First-principles data

Crystal; Case; Method; Remark; Initial-state ΔBE(O 1s) vs. the O mean in the defect-free film [eV]; Change in the atom's initial-state O 1s binding energy on introducing the defect [eV]
non-crystalline Ga-Zn oxide of metal composition Ga:Zn = 1:5; "O atom (bonded to 4 Zn; 3.08 Å from the defect) at an O vacancy holding two H (charge +2; as one H on metal and a hydroxyl; the missing O was bonded to 1 Ga and 3 Zn; nearest metals Ga at 1.7 Å, Zn at 2.1 Å, Zn at 2.1 Å, Zn at 2.3 Å and Zn at 3.4 Å)"; DFT-r2SCAN; "not checked against measurements; a learned potential made the glass; without the cell's charged background, about 0.2 eV higher per unit of positive charge; with the core hole its sign may differ"; 0.46; 0.09
amorphous InGaZnO4 (cooled at 3 K/ps); "O atom (bonded to 1 In, 1 Ga and 1 Zn; 2.44 Å from the defect) at an O vacancy holding one H (charge -1; as H on metal; the missing O was bonded to 1 In, 1 Ga and 2 Zn; nearest metals Zn at 1.3 Å, Ga at 1.9 Å, Zn at 1.9 Å, In at 2.6 Å and Ga at 3.2 Å)"; DFT-r2SCAN; "not checked against measurements; a learned potential made the glass; it may ionize in a larger cell; metals trap two of the electrons, and in HSE06 such forms are almost never as stable as charge +1; without the cell's charged background, about 0.2 eV higher per unit of positive charge; with the core hole its sign may differ"; -0.61; -0.35
amorphous 3:1:1 indium-gallium-zinc oxide; "O atom (bonded to 3 In and 1 Ga; 2.71 Å from the defect) at an O vacancy with one H 2.7 Å away (charge -1; as H on metal; the missing O was bonded to 4 In; the metals nearest to the vacant site are In at 1.9 Å, In at 2.3 Å, In at 2.6 Å, In at 2.7 Å and In at 2.8 Å)"; DFT-r2SCAN; "not checked against measurements; a learned potential made the glass; it may ionize in a larger cell; metals trap two of the electrons, and in HSE06 such forms are almost never as stable as charge +1; without the cell's charged background, about 0.2 eV higher per unit of positive charge; with the core hole its sign may differ"; 0.26; -0.43
non-crystalline Ga-Zn oxide of metal composition Ga:Zn = 2:1; "O atom (bonded to 3 Ga; 3.14 Å from the defect) at an O vacancy (charge 0; the missing O was bonded to 2 Ga and 1 Zn; nearest metals Ga at 1.4 Å, Ga at 1.7 Å, Zn at 2.1 Å, Ga at 3.5 Å and Ga at 3.8 Å)"; DFT-r2SCAN; "not checked against measurements; a learned potential made the glass; with the core hole its sign may differ"; 0.18; -0.18